* rhombohedral BiCuSSi [R3m]: r2SCAN density 5.965 g/cm³, mean distance to the nearest neighbour 2.323 Å, lattice constant a 4.031 Å, lattice constant c 19.75 Å, mean distance from the Bi site to its 4 nearest neighbours 2.693 Å
* Ti4MoC2N3 [R3m]: PBEsol density 6.083 g/cm³, mean distance to the nearest neighbour 2.108 Å, lattice constant a 3.003 Å, lattice constant c 37.06 Å, mean distance from the Mo site to its 6 nearest neighbours 2.163 Å
* cubic NV₄ [Pm3̄m], +0.5% biaxial strain parallel to (110): r2SCAN density 6.076 g/cm³, mean distance to the nearest neighbour 2.106 Å, shortest distance from V to its first shell of neighbours 1.946 Å, longest distance from V to its first shell of neighbours 2.778 Å, strain normal to the (110) plane -1.334 %
* monoclinic CrV₁₀ [C2/m]: r2SCAN density 6.491 g/cm³, mean distance to the nearest neighbour 2.524 Å, lattice constant a 12.25 Å, lattice constant b 4.213 Å, lattice constant c 6.430 Å, β of the conventional cell 120.1 °
* rhombohedral As₂Ge₃S₃Te₃ [R3m]: r2SCAN+rVV10 density 5.363 g/cm³, mean distance to the nearest neighbour 2.652 Å, lattice constant a 3.896 Å, lattice constant c 59.84 Å, mean distance from the As site to its first shell of neighbours 2.776 Å
* monoclinic Al₄PdPt₂ [C2/m]: PBEsol density 9.306 g/cm³, mean distance to the nearest neighbour 2.523 Å, lattice constant a 13.29 Å, lattice constant b 2.892 Å, lattice constant c 6.372 Å, β of the conventional cell 118.3 °
* MoTe2 [P63mc]: r2SCAN+rVV10 density 7.635 g/cm³, mean distance to the nearest neighbour 2.737 Å, lattice constant a 3.518 Å, lattice constant c 14.25 Å, mean distance from the Mo site to its 6 nearest neighbours 2.737 Å; vs measured: MoTe2 (hexagonal, P63/mmc): density 7.78 g/cm³ (powder, theoretical density from lattice constants)
* monoclinic C₂CoPd₅ [C2]: r2SCAN density 10.21 g/cm³, mean distance to the nearest neighbour 1.967 Å, lattice constant a 8.466 Å, lattice constant b 5.026 Å, lattice constant c 5.653 Å, β of the conventional cell 123.8 °
* cubic terbium monotelluride (TbTe) [Fm3̄m], +2% biaxial strain parallel to (110): PBEsol density 8.010 g/cm³, mean distance to the nearest neighbour 3.079 Å, shortest distance from Te to its first shell of neighbours 3.079 Å, longest distance from Te to its first shell of neighbours 3.135 Å
* orthorhombic Ge₂Pd [Cmce]: PBEsol density 8.152 g/cm³, mean distance to the nearest neighbour 2.577 Å, lattice constant a 11.54 Å, lattice constant b 5.972 Å, lattice constant c 5.952 Å, mean distance from the Pd site to its 9 nearest neighbours 2.633 Å
* IrCo3 [P-6m2]: PBEsol (remark: not the ground state) density 13.21 g/cm³, mean distance to the nearest neighbour 2.464 Å, lattice constant a 2.582 Å, lattice constant c 8.032 Å, mean distance from the Ir site to its 12 nearest neighbours 2.579 Å
* Mo2ZnN [P63/mmc]: r2SCAN density 8.976 g/cm³, mean distance to the nearest neighbour 2.310 Å, lattice constant a 2.805 Å, lattice constant c 14.73 Å, mean distance from the Mo site to its 3 nearest neighbours 2.152 Å
* tetragonal Au₂MgY [P4/mmm]: r2SCAN density 10.34 g/cm³, mean distance to the nearest neighbour 2.941 Å, lattice constant a 3.434 Å, lattice constant c 6.906 Å, shortest distance from Au to another atom 2.900 Å
* In3PbBi [P21/m]: PBEsol density 9.068 g/cm³, mean distance to the nearest neighbour 3.248 Å, lattice constant a 4.855 Å, lattice constant b 4.898 Å, lattice constant c 11.91 Å, β of the conventional cell 100.4 °
* tetragonal IrPdPtSi₃ [P4mm]: PBEsol density 11.61 g/cm³, mean distance to the nearest neighbour 2.600 Å, lattice constant a 2.976 Å, lattice constant c 9.332 Å, mean distance from the Ir site to its 8 nearest neighbours 2.588 Å
* trigonal In₅S₉Sb [P31m]: r2SCAN+D3(BJ) density 4.740 g/cm³, mean distance to the nearest neighbour 2.536 Å, lattice constant a 6.629 Å, lattice constant c 9.062 Å, mean distance from the S site to its first shell of neighbours 2.691 Å
* monoclinic Hf₂Mn [C2/m]: PBEsol density 12.96 g/cm³, mean distance to the nearest neighbour 2.491 Å, lattice constant a 10.14 Å, lattice constant b 4.249 Å, lattice constant c 6.174 Å, β of the conventional cell 127.5 °
* Ga5Al3N8 [R3m]: r2SCAN density 5.086 g/cm³, mean distance to the nearest neighbour 1.918 Å, lattice constant a 3.149 Å, lattice constant c 61.76 Å, mean distance from the N site to its 4 nearest neighbours 1.929 Å
* monoclinic GeRu₂SiTa₂ [Pm]: r2SCAN density 12.17 g/cm³, mean distance to the nearest neighbour 2.540 Å, lattice constant a 4.325 Å, lattice constant b 3.172 Å, lattice constant c 6.718 Å, β of the conventional cell 100.2 °
* trigonal ReS₄Ti [P3̄m1]: r2SCAN+D3(BJ) density 5.415 g/cm³, mean distance to the nearest neighbour 2.405 Å, lattice constant a 3.290 Å, lattice constant c 23.71 Å, mean distance from the Ti site to its 6 nearest neighbours 2.422 Å
* C4H10Se [P1]: rVV10 density 1.642 g/cm³, mean distance to the nearest neighbour 1.152 Å, lattice constant c 10.71 Å, mean distance from the Se site to its first shell of neighbours 1.491 Å
* orthorhombic Au₂InSb₃ [Imm2]: r2SCAN density 8.622 g/cm³, mean distance to the nearest neighbour 2.710 Å, lattice constant a 4.313 Å, lattice constant b 9.865 Å, lattice constant c 7.913 Å, mean distance from the Au site to its 4 nearest neighbours 2.724 Å
* cubic AgNi₇ [Fm3̄m]: r2SCAN density 9.468 g/cm³, mean distance to the nearest neighbour 2.524 Å, lattice constant a 7.139 Å, mean distance from the Ni site to its 12 nearest neighbours 2.524 Å
* Ag4WO5 [I4/m]: r2SCAN density 8.353 g/cm³, mean distance to the nearest neighbour 2.074 Å, lattice constant a 8.508 Å, lattice constant c 3.819 Å, mean distance from the W site to its 6 nearest neighbours 1.923 Å